First-principles data

Q: What does DFT-HSE06 give for trigonal Ga5SbN4As2 (P3m1) (at the lattice parameters of Ga5AlN4As2)?
A: The calculated band gap is 0.00 eV.